DFT results

Ca4Hf4O11 (Pm), (010) surface, ending in half a plane of Ca2O over 2 O, from the bulk band edges by HSE06 -> CBM depth below vacuum 1.92 eV
Li2(BH4)(NH2) (R-3), (11-20) facet, H termination above 2 H and Li, from the bulk band edges by r²SCAN -> CBM depth below vacuum 1.09 eV
AgAuS4 (P2/c), (010) surface, ending in Ag over 2 S, from the bulk band edges by HSE06 -> CBM depth below vacuum 4.30 eV
CaB3O3(OH)5·H2O (P-1), (010) surface, ending in H (out of O2H) over H, 2 O (out of O2H) and H, from the bulk band edges by r²SCAN+rVV10 -> CBM depth below vacuum 0.10 eV
In4Te3 (Pnnm), (120) surface, ending in half a plane of Te over In, from the bulk band edges by r²SCAN+rVV10 -> CBM depth below vacuum 4.27 eV
byströmite (MgSb2O6), (101) facet, a half-occupied layer of O termination above a half-occupied layer of Mg, a half-occupied layer of O and O, from the bulk band edges by HSE06 -> CBM depth below vacuum 5.36 eV
barium monoferrite (BaFe2S4), (100) facet, S termination above S and BaFe2, from the bulk band edges by HSE06 -> CBM depth below vacuum 4.23 eV
(100)-oriented Sr4Hf3SnO12 surface (P-1), 2 O termination above O and Sr2Hf2, from the bulk band edges by HSE06 -> CBM depth below vacuum 1.19 eV